First-principles data

CaY2O4 in Fd-3m; r2SCAN meta-GGA; formation energy: -3.6 eV per atom
SrBe2N2 in #140; r2SCAN meta-GGA; electron mass in the lightest direction: 0.24 mₑ; electron mass in the heaviest direction: 0.69 mₑ; density-of-states mass of the electrons: 0.48 mₑ; electrons' distance to the next band at their edge: 1.33 eV; electrons' least distance to the next band, among the states near their edge: 1.13 eV; hole mass in the lightest direction: 1.70 mₑ